DFT results

We ran r2SCAN+rVV10 on amorphous La11.5B10.3Si8.8Al7.6O61.8 (remark: a learned potential made the glass) and found that its material density is 4.020 g cm⁻³, its E is 80.2 GPa, its average cation coordination number is 4.97, its average bond distance is 2.040 Å and its formation energy per atom is -3.21 eV atom⁻¹.